## Ca2AlF8 (space group C2/m, no. 12)
DFT (r2SCAN) results
nearest neighbours (Al–F): 1.79 Å
nearest neighbours (Ca–F): 2.26 Å

## BeSn2F6 (space group C2/c, no. 15)
r2SCAN+rVV10 results
energy above hull: 10 meV/atom
cohesive energy: 4.59 eV/atom
density: 4.47 g/cm³
formation energy with spin-orbit coupling: -2.788 eV/atom

## Fr2VI6 (space group R-3m, no. 166)
r2SCAN+U+rVV10 results
magnetic moment: 0.15 μB/atom

## SrNi3Pd4O12 (space group Im-3, no. 204)
r2SCAN+U results
field gradient Vzz (Sr): 0.00 ×10²¹ V/m²
field gradient Vzz (Ni): 20.3 ×10²¹ V/m²
field gradient's asymmetry (Ni): 0.09
quadrupole coupling size (Ni): 79.5 MHz
highest NQR line (Ni): 39.8 MHz
field gradient Vzz (O): -14.9 ×10²¹ V/m²

## Fe2CoGaC (space group C2/m, no. 12)
DFT (r2SCAN) results
states at the Fermi level: 0.50 per eV per atom

## gamma-GeTe (space group Pnma)
r2SCAN+rVV10 results
distance to the next valence band: 0.00 eV

## C16H20FNO2 (space group P1, no. 1)
r2SCAN+rVV10 results
mean Bader basin volume (C): 9.2 Å³
mean Bader basin volume (H): 6.5 Å³
mean Bader basin volume (O): 15.5 Å³
mean Bader basin volume (N): 11.1 Å³
mean Bader basin volume (F): 15.2 Å³

## SrCeEuNbO6 (space group P-1, no. 2)
r2SCAN+U results
remark: Three compounds that might be among its lowest competing phases, Ce13Eu3O24 (structure by analogy, space group C2, with 40 atoms in its primitive cell), Ce15EuO24 (structure by analogy, space group C2, with 40 atoms in its primitive cell) and Ce7EuO12 (structure by analogy, space group I2_12_12_1, with 40 atoms in its primitive cell), went uncalculated, so the energy above the hull may be too low
energy above hull: 14 meV/atom

## AcCuGa6 (space group P4/mmm, no. 123)
DFT (r2SCAN) results
permittivity at 633 nm (ε1): -0.37
permittivity at 633 nm (ε2): 24

## LaMg4Sn2 (space group P42/mnm), 119Sn Mössbauer spectrum
DFT (r2SCAN) results
isomer shift against CaSnO3 or SnO2 (Sn): 1.89 mm/s
quadrupole splitting (Sn): -0.73 mm/s
field gradient Vzz (Sn): 8.73 ×10²¹ V/m²
field gradient's asymmetry (Sn): 0.13

## La2Cu3AgGe4 (space group P-4m2, no. 115)
DFT (r2SCAN) results
absorption of a small sphere in water (400 to 700 nm): 16 μm²/μm³
absorption of a small sphere in water (700 to 1350 nm): 7.4 μm²/μm³

## La7Ru4C9 (space group C2/m, no. 12)
DFT (r2SCAN) results
states at the Fermi level: 0.41 per eV per atom

## NaFe3(SO4)2(OH)6 (space group C2, no. 5)
hybrid DFT (HSE06) results
sizes of the largest moments within atomic spheres (Fe): 4.08 μB

## FeAl2TeO8 (space group Cmmm, no. 65)
r2SCAN+U results
formation energy: -2.12 eV/atom

## Li2BaCl4 (space group I-42d, no. 122)
r2SCAN+rVV10 results
electrons per atom (filled shells, Ba 5p): 6.0
band centre from the valence band top (filled shells, Ba 5p): -10.30 eV
electrons per atom (filled shells, Cl 3p): 5.8
band centre from the valence band top (filled shells, Cl 3p): -1.09 eV

## MnAgAu (space group I4mm)
DFT (r2SCAN) results
remark: metallic, and in good metals electrons carry most of the heat
bulk over shear modulus: 4.01
longitudinal sound speed: 3.56 km/s
transverse sound speed: 1.54 km/s
mean sound speed: 1.74 km/s
Debye temperature: 202 K
minimum lattice thermal conductivity: 0.56 W/(m K)

## Cs3Eu2Cl9 (space group P-3m1, no. 164)
r2SCAN+rVV10 results
site moments (Eu): 6.10 μB

## CuInSiS4 (space group I-4, no. 82)
DFT (r2SCAN) results
field gradient Vzz (Cu): 0.67 ×10²¹ V/m²
field gradient's asymmetry (Cu): 0.00
quadrupole coupling size (Cu): 3.59 MHz
highest NQR line (Cu): 1.79 MHz
field gradient Vzz (In): 2.16 ×10²¹ V/m²
field gradient's asymmetry (In): 0.00

## Hf4C3N (space group R-3m, no. 166)
DFT (r2SCAN) results
resistivity times mean free path along worst axis: 32.0 ×10⁻¹⁶ Ω m²

## Mg2NiZn3 (space group R-3m)
DFT (r2SCAN) results
mean Bader charge (Mg): 1.56 e
mean Bader charge (Ni): -1.10 e
mean Bader charge (Zn): -0.67 e

## C13H14N2 (space group P-1, no. 2)
r2SCAN+rVV10 results
volume: 9.0 Å³/atom

## Pt4GaSb (space group P4/mmm, no. 123)
DFT (r2SCAN) results
resistivity times mean free path along worst axis: 14.2 ×10⁻¹⁶ Ω m²

## Ta4Ga2CN (space group P-3m1, no. 164)
DFT (r2SCAN) results
electrons per atom (filled shells, C 2p): 3.2
band centre from the Fermi level (filled shells, C 2p): -5.46 eV
electrons per atom (filled shells, N 2p): 4.1
band centre from the Fermi level (filled shells, N 2p): -6.60 eV

## K4Y3NpSe8 (space group R-3m, no. 166)
r2SCAN+rVV10 results
largest spin moment within a sphere: 3.73 μB